We ran HSE06 hybrid DFT on ordered In1.5Ga0.5O3 (space group R-3, rhombohedral) and found that its theoretical E_g^dir is 3.08 eV and its theoretical electronic band gap E_g with SOC included is 3.00 eV. When LiCaAs (space group Pnma) is calculated with GW (G₀W₀@r2SCAN), the theoretical E_g^dir is 2.42 eV, the Z factor at the valence band edge is 0.77, the Z factor at the conduction band edge is 0.77, the theoretical electronic band gap E_g with SOC included is 2.34 eV and the theoretical smallest direct gap including spin–orbit coupling (SOC) is 2.36 eV. We ran HSE06 hybrid DFT on GaGeAsSe (space group P3m1) and found that its theoretical E_g^dir is 1.15 eV and its theoretical electronic band gap E_g with SOC included is 1.12 eV. We ran HSE06 hybrid DFT on KS2AtO8 (space group C2/m, monoclinic) and found that its theoretical E_g^dir is 3.92 eV, its theoretical electronic band gap E_g with SOC included is 4.05 eV and its theoretical smallest direct gap including spin–orbit coupling (SOC) is 4.20 eV. We ran r2SCAN+rVV10 on the thallium gold plutonium selenide Tl2Au2PuSe4 (space group C2/m, monoclinic) and found that its theoretical E_g^dir is 0.43 eV and its theoretical electronic band gap E_g with SOC included is 0.00 eV. We ran HSE06 hybrid DFT on InSn2VCl8 (space group P-1) and found that its theoretical E_g^dir is 2.24 eV and its theoretical electronic band gap E_g with SOC included is 2.18 eV. We ran HSE06 hybrid DFT on BaZn2(PO4)2 (space group P21/c, monoclinic) and found that its theoretical E_g^dir is 6.12 eV and its theoretical electronic band gap E_g with SOC included is 6.12 eV. When Sr(OH)Cl·4H2O (space group P-1) is calculated with HSE06 hybrid DFT, the theoretical E_g^dir is 6.35 eV and the theoretical electronic band gap E_g with SOC included is 6.35 eV.